DFT results

When Mg$_3$N$_4$Tc in Pmn2$_1$ is calculated with HSE06, the theoretical minimum direct band gap is 1.22 eV.